Task: estimate the rev-vdW-DF2 result for splitting of Ir(CH2CHCH2)(CO)3* into co-products Ir(CO)3* and CH2CHCH2* on the (211) face of iridium (remark: this method missed its lab check; it probably has a faster way to split).
Answer: activation barrier from the adsorbed reactant 0.21 eV and energy of the transition state relative to the gas-phase reactant -3.77 eV